Simulation summary

At the r2SCAN+rVV10 level, HfCl4 adsorbed on Si(100)-(2×1), with one OH and one H on each dimer, and every OH on the same side of the row (coverage 0.85 per nm², intact) shows a surface deformation energy of 0.30 eV, an adsorbate preparation energy of 0.72 eV, an interaction energy of the deformed adsorbate and surface of -2.27 eV, a ΔE_c,nl on adsorption (nonlocal dispersion term) of -0.42 eV, a ΔZPE of adsorption of 0.02 eV and a highest harmonic vibrational frequency of the adsorbate of 368 cm⁻¹.